[r2SCAN+rVV10] wolframite-type GaTaO4 in P2/c, Zr substituting for Ga, 1 in 4: ΔE_sub = -2.7 eV
[GGA-PBEsol] Ga4GeSiO10 in P-1, neutral Ga vacancy (V(Ga)) (site 1 of 2), 32-atom cell: total spin moment per cell = 3 μ_B, maximum local spin moment = 0.649 μ_B